Computed values

With r2SCAN, we obtain for Ag$_{2}$BaSiO$_{4}$ in I$\bar{4}$2m a heat of formation of -2.02 eV/atom.
With r²SCAN+rVV10, we obtain for PuZnRbTe$_{3}$ in Cmcm a heat of formation of -1.15 eV/atom.
Calculations on FrLi3I4 in Pm with r²SCAN+rVV10 yield a heat of formation of -1.45 eV/atom.
Calculations on Sc2AgZn16 in R3m with r2SCAN yield a heat of formation of -0.21 eV/atom.
Calculations on Ni$_{3}$Si$_{4}$ in R$\bar{3}$m with r2SCAN yield a heat of formation of -0.37 eV/atom.
Calculations on ordered Rb$_{0.5}$Na$_{0.5}$In$_{2}$ in P6/mmm with r2SCAN yield a heat of formation of -0.25 eV/atom.
With r2SCAN, we obtain for Sc2Mg2Rh in I4/mmm a heat of formation of -0.45 eV/atom.
Calculations on Ca3Pd2Ga9 in Immm with r2SCAN yield a heat of formation of -0.60 eV/atom.
With r²SCAN+rVV10, we obtain for GdRbSeS in R3m a heat of formation of -2.07 eV/atom.
With r2SCAN, we obtain for Ti4MnN2 in Cmcm a heat of formation of -1.17 eV/atom.
Calculations on Ca2Pt3Si5 in Ibam with r2SCAN yield a heat of formation of -0.88 eV/atom.
Calculations on RuAc$_{2}$LiO$_{6}$ in P2$_{1}$/c with r2SCAN yield a heat of formation of -2.72 eV/atom.